DFT results

[HSE06 hybrid DFT] Zn3Cd3S4Te2 (space group Cm), neutral Te monovacancy (V_Te) (next to 1 Cd and 3 Zn), 36 atoms per supercell: average outward movement of the atoms coordinating the defect site = -0.125 Å, maximum host-atom displacement Δr_max = 0.879 Å
[GGA-PBEsol] AlNiCo2 (space group P4/mmm), neutral Ni monovacancy (V_Ni), 32 atoms per supercell: average outward movement of the atoms coordinating the defect site = -0.028 Å, maximum host-atom displacement Δr_max = 0.078 Å
[r2SCAN meta-GGA] Al4Cu3Mn (space group P4/mmm), neutral Mn monovacancy (V_Mn), 32 atoms per supercell: average outward movement of the atoms coordinating the defect site = -0.083 Å, maximum host-atom displacement Δr_max = 0.113 Å
[r2SCAN meta-GGA] FeWNb14 (space group P4/mmm), neutral antisite Fe on the Nb sublattice (Fe_Nb) (site 1 of 5), 32 atoms per supercell: average outward movement of the atoms coordinating the defect site = -0.083 Å, maximum host-atom displacement Δr_max = 0.084 Å
[GGA-PBEsol] ZnCoRhTi (space group F-43m), neutral Ti monovacancy (V_Ti), 32 atoms per supercell: average outward movement of the atoms coordinating the defect site = -0.040 Å, maximum host-atom displacement Δr_max = 0.059 Å
[r2SCAN meta-GGA] Pd3Rh (space group Pm-3m), neutral Rh monovacancy (V_Rh), 32 atoms per supercell: average outward movement of the atoms coordinating the defect site = -0.017 Å, maximum host-atom displacement Δr_max = 0.017 Å
[r2SCAN+D3(BJ)] HfTi4Se5Te5 (space group P3m1), neutral Ti vacancy (site 2 of 4), 45-atom cell: average outward movement of the atoms coordinating the defect site = -0.098 Å, maximum host-atom displacement Δr_max = 0.173 Å
[r2SCAN meta-GGA] SnSi2 (space group Pm), neutral Sn monovacancy (V_Sn) (site 1 of 4), 24 atoms per supercell: average outward movement of the atoms coordinating the defect site = -0.833 Å, maximum host-atom displacement Δr_max = 2.919 Å
[r2SCAN meta-GGA] Al3Ga2InSb6 (space group Pm), neutral Ga monovacancy (V_Ga) (site 1 of 2), 48 atoms per supercell: average outward movement of the atoms coordinating the defect site = -0.289 Å, maximum host-atom displacement Δr_max = 0.372 Å
[r2SCAN meta-GGA] GaNiCoSc (space group F-43m), neutral antisite Sc on the Co sublattice (Sc_Co), 32 atoms per supercell: average outward movement of the atoms coordinating the defect site = 0.122 Å, maximum host-atom displacement Δr_max = 0.127 Å
[r2SCAN meta-GGA] Sn3Pd12W (space group P4/mmm), neutral Pd monovacancy (V_Pd) (site 3 of 5), 32 atoms per supercell: average outward movement of the atoms coordinating the defect site = -0.019 Å, maximum host-atom displacement Δr_max = 0.048 Å
[r2SCAN meta-GGA] AlInSb2 (space group P-4m2), neutral Sb monovacancy (V_Sb) (next to 4 Al), 32 atoms per supercell: average outward movement of the atoms coordinating the defect site = -0.281 Å, maximum host-atom displacement Δr_max = 0.396 Å
[GGA-PBEsol] Al3Ga2Zn2 (space group P-1), neutral Ga monovacancy (V_Ga), 28 atoms per supercell: average outward movement of the atoms coordinating the defect site = -0.082 Å, maximum host-atom displacement Δr_max = 0.159 Å
[rVV10] AuGaTe2 (space group P1), neutral Au vacancy (site 1 of 2), 32-atom cell: average outward movement of the atoms coordinating the defect site = -0.285 Å, maximum host-atom displacement Δr_max = 0.748 Å
[r2SCAN meta-GGA] Ge2Si9C (space group Cm), neutral Si monovacancy (V_Si) (site 2 of 5), 48 atoms per supercell: average outward movement of the atoms coordinating the defect site = -0.553 Å, maximum host-atom displacement Δr_max = 2.017 Å
[GGA-PBEsol] GaIn2Sc2N5 (space group R3m), neutral Sc monovacancy (V_Sc) (site 1 of 2), 30 atoms per supercell: average outward movement of the atoms coordinating the defect site = 0.138 Å, maximum host-atom displacement Δr_max = 0.142 Å